First-principles data

| formula | symmetry | system | functional | remark | result |
|---|---|---|---|---|---|
| surface-bound CO on the (10-11) facet of ruthenium | - | 0.93 nm² cell | rev-vdW-DF2 | - | WF at 9.7 per nm² 6.85 eV; q_Bader per adsorbate (average, 9.7 nm⁻²) -0.26 e; WF at 11.9 per nm² 6.82 eV; q_Bader per adsorbate (average, 11.9 nm⁻²) -0.21 e; WF at 15.1 per nm² 7.14 eV; q_Bader per adsorbate (average, 15.1 nm⁻²) -0.22 e |
| atomic fluorine adsorbed as a layer on Co(0001) | - | 0.85 nm² cell | rev-vdW-DF2 | - | WF at 1.2 per nm² 5.33 eV; q_Bader per adsorbate (average, 1.2 nm⁻²) -0.68 e; WF at 4.7 per nm² 5.74 eV; q_Bader per adsorbate (average, 4.7 nm⁻²) -0.67 e; WF at 7.1 per nm² 6.06 eV; q_Bader per adsorbate (average, 7.1 nm⁻²) -0.66 e |
| cobalt disilicide (CoSi2) | Fm-3m | unsupported (100) film with a thickness of 0.71 nm, made, 5 atomic layers, both faces Si-terminated, with 7.1 Cl atoms/nm² adsorbed in an ordered layer on the top face | RPBE on rescaled r²SCAN geometries | this method missed its lab check on elements' work functions | WF (avg. of top and bottom faces) 5.03 eV |
| copper dialuminide (CuAl2) | I4/mcm | unsupported (110) film with a thickness of 3.96 nm, made, 37 atomic layers, both faces Al-terminated and cut 1.35 Å above the next Al layer | PBEsol on rescaled r²SCAN geometries | this method missed its lab check on elements' work functions | Φ 4.45 eV |
| one Al atom on free-standing graphene with a divacancy whose 4 rim atoms are replaced by O | - | where it lands, in a periodic sheet of 70 atoms | r²SCAN+rVV10 | - | Φ (atom side) 3.75 eV |
| an adlayer of CO on Rh(111) | - | 1.01 nm² cell | rev-vdW-DF2 | the surface itself rearranges; a forced packing, past saturation | WF at 16.9 per nm² 7.30 eV; q_Bader per adsorbate (average, 16.9 nm⁻²) -0.17 e |
| one rhenium atom on an unsupported, defect-free monolayer of 1T-TiS2 | - | where it lands, in a periodic sheet of 48 atoms | r²SCAN+rVV10 | - | Φ (atom side) 5.38 eV |
| surface-bound NH on the (111) facet of molybdenum | - | 1.2 nm² cell | rev-vdW-DF2 | the surface itself rearranges; at best metastable in rev-vdW-DF2 | WF at 15.0 per nm² 3.53 eV; q_Bader per adsorbate (average, 15.0 nm⁻²) -0.84 e |
| NiSi(010) without adsorbates, in the Pnma convention that takes b as the shortest axis | - | inhibitor layer of aniline (bound by aniline → C6H6N* + H*), 1.13 nm² cell, 0.9 molecules per nm² | r²SCAN+rVV10 | the slab has a lower form | work function (WF) 3.88 eV |
| Cl/Al(100) with 9.4 Cl atoms nm⁻² adsorbed on the originally clean surface | - | 1.27 nm² cell | rev-vdW-DF2//r²SCAN+rVV10 | a rebuilt layer, which a real surface needn't reach; r2SCAN+rVV10 missed its lab check on level shifts | surface work function 5.64 eV; ΔWF vs. unmodified surface 1.20 eV |
| ruthenium aluminide (RuAl) | Pm-3m | unsupported (110) film with a thickness of 0.63 nm, made, 3 atomic layers, with 7.9 Cl atoms/nm² adsorbed in an ordered layer on the top face | r2SCAN meta-GGA | this method missed its lab check on elements' work functions; magnetic here, unlike the bulk, perhaps spuriously | WF (avg. of top and bottom faces) 4.74 eV |
| CoAl | Pm-3m | free-standing 0.73 nm thick (111) film, 9 atomic layers, both faces Al-terminated | DFT (PBEsol) | this method missed its lab check on elements' work functions | Φ 4.59 eV |
| atomic bromine adsorbed as a layer on W(110) | - | 1.14 nm² cell | rev-vdW-DF2 | - | WF at 0.9 per nm² 4.83 eV; q_Bader per adsorbate (average, 0.9 nm⁻²) -0.49 e; WF at 2.6 per nm² 4.53 eV; q_Bader per adsorbate (average, 2.6 nm⁻²) -0.49 e; WF at 3.5 per nm² 4.39 eV; q_Bader per adsorbate (average, 3.5 nm⁻²) -0.50 e |
| cobalt monosilicide (CoSi) | P213 | unsupported (100) film with a thickness of 0.22 nm, made, 4 atomic layers, both faces Co/Si-terminated and cut 0.87 Å above the next Co/Si layer | r2SCAN meta-GGA | this method missed its lab check on elements' work functions; the relaxation wasn't fully converged; magnetic here, unlike the bulk, perhaps spuriously | Φ 4.50 eV |
| pseudomorphic Nb/MgO(100) with a clean substrate surface | - | 2 monolayers | r²SCAN+rVV10 | - | surface work function 4.28 eV; shortest distance between the first layer and substrate O atoms 2.39 angstrom; first-layer Bader charge per atom 0.04 e; magnitude of the Hirshfeld spin moment per top-layer atom 0.00 μB; d-band center of the top layer relative to the Fermi level 0.69 eV |
| Al3Sc | Pm-3m | free-standing 0.71 nm thick (111) film, 3 atomic layers, with 3.5 H atoms/nm² adsorbed in an ordered layer on the top face | PBEsol on rescaled r²SCAN geometries | this method missed its lab check on elements' work functions | WF (avg. of top and bottom faces) 4.22 eV |
| tantalum arsenide (TaAs) | I41md | unsupported Ø 0.62 nm nanowire with [100] axial orientation, made, 6 atoms per repeat, as Ta3As3 | PBEsol on rescaled r²SCAN geometries | this method missed its lab check on elements' work functions | Φ 4.26 eV |
| osmium (Os) | P63/mmc | unsupported Ø 1.23 nm nanowire with [2-1-10] axial orientation, made, 23 atoms per repeat | r2SCAN meta-GGA | this method missed its lab check on elements' work functions; magnetic here, unlike the bulk, perhaps spuriously | Φ 5.06 eV |
| fully strained (unrelaxed in-plane) epitaxial Pt layer on Ir(111) | - | 2 monolayers | r²SCAN+rVV10 | - | surface work function 5.82 eV; shortest distance between the first layer and substrate Ir atoms 2.75 angstrom; first-layer Bader charge per atom -0.01 e; magnitude of the Hirshfeld spin moment per top-layer atom 0.00 μB; d-band center of the top layer relative to the Fermi level -2.46 eV |
| NO* adlayer on Mo–Si-terminated tetragonal MoSi2(110) | - | 1.25 nm² cell | rev-vdW-DF2 | - | WF at 2.4 per nm² 5.21 eV; q_Bader per adsorbate (average, 2.4 nm⁻²) -0.94 e; WF at 5.6 per nm² 5.38 eV; q_Bader per adsorbate (average, 5.6 nm⁻²) -0.97 e; WF at 8.0 per nm² 5.47 eV; q_Bader per adsorbate (average, 8.0 nm⁻²) -1.16 e |
| tantalum nitride (TaN) | P-6m2 | unsupported Ø 1.14 nm nanowire with [2-1-10] axial orientation, made, 28 atoms per repeat, as Ta14N14 | r2SCAN meta-GGA | this method missed its lab check on elements' work functions; magnetic here, unlike the bulk, perhaps spuriously | Φ 4.51 eV |
| ZrN | Fm-3m | free-standing 0.49 nm thick (110) film, 3 atomic layers | r2SCAN meta-GGA | this method missed its lab check on elements' work functions; magnetic here, unlike the bulk, perhaps spuriously | Φ 3.48 eV |
| pseudomorphic V on W(100) | - | 3 monolayers | r²SCAN+rVV10 | the slab's magnetism may be an artefact | surface work function 3.83 eV; shortest distance between the first layer and substrate W atoms 2.69 angstrom; first-layer Bader charge per atom 0.56 e; magnitude of the Hirshfeld spin moment per top-layer atom 1.48 μB; d-band center of the top layer relative to the Fermi level 0.80 eV |
| clean TiN(100) | - | inhibitor layer of butylsilane (bound by SiH3(nBu) → SiC4H11* + ½ H2), 1.78 nm² cell, 0.6 molecules per nm² | r²SCAN+rVV10 | - | work function (WF) 3.05 eV |